MACE-MPA-0 (machine-learned potential) gives cubic intermetallic Co7In (Fm-3m) (pressure: 7.5 GPa) an atomic volume of 11.7 Å³ per atom.